NiAg3In2 in P-3m1 was studied in HSE06, where its atomic volume equals 17.6 Å3/atom.
Within MACE-MPA-0 (machine-learned potential), monoclinic Cu-Sn compound Cu5Sn in No. 5 is found to have an E_f of 0.02 eV/atom.
Within PBEsol+DMFT, NiCN2 in R-3m (-4.5% biaxial strain in the (0001) plane, other dimensions held) is found to have a maximum long-time d-shell magnetic moment in the paramagnetic phase of 1.723 μ_B and a maximum instantaneous local moment of a d shell of 1.804 μ_B.
orthorhombic magnesium mercury zinc telluride Mg2HgZnTe4 in No. 25 was studied in r2SCAN, where its lowest optical-branch frequency at the BZ center (negative for an imaginary mode) equals 26.09 cm-1, its average high-frequency dielectric constant equals 7.057 and its directionally averaged long-wavelength refractive index equals 2.656.
Within PBEsol+SOC, rhombohedral La-Fe-Co compound LaFeCo2 in No. 166 is found to have a N(E) within ~0.2 eV of EF of 1.193 states/eV per atom, a maximum spin magnetic moment on a single atom of 2.137 μ_B and a largest single-atom μ_orb (magnitude) of 0.054 μ_B.
hexagonal tantalum germanide TaGe2 in No. 181 (lattice fixed to that of TaSi2) was studied in PBEsol (remark: without LO-TO splitting), where its ω_max(Γ) equals 293 cm-1.
hexagonal zinc tungsten nitride ZnWN2 in No. 186 was studied in rev-vdW-DF2, where its E_f equals -0.45 eV/atom.
Within MS-PBEl, tetragonal CaGaSiN in No. 129 is found to have an E_f of -0.46 eV/atom.
Within MACE-MPA-0+D3(BJ) (machine-learned potential), O1-NiO2 in No. 164 (sheared by +1.5% between the [11-20] and [0001] axes) (remark: doubtful: it relaxed to a cell whose proportions differ from the given one's by over 8%; without LO-TO splitting) is found to have an ω_max(Γ) of 611 cm-1.
Within AM05, orthorhombic Hf-Pt compound HfPt2 in No. 63 is found to have an E_f of -1.03 eV/atom.
rhombohedral sodium scandium bismuth oxide NaScBi2O6 in No. 146 (-3% isotropic strain within the (0001) plane) was studied in MACE-MPA-0 (machine-learned potential), where its strain energy per atom equals 17.01 meV atom⁻¹ and its mean in-plane stress σ∥ (positive = tensile) equals -6.354 GPa.
Within TM, hexagonal Nb-Cu compound NbCu in No. 194 is found to have an E_f of 0.62 eV/atom.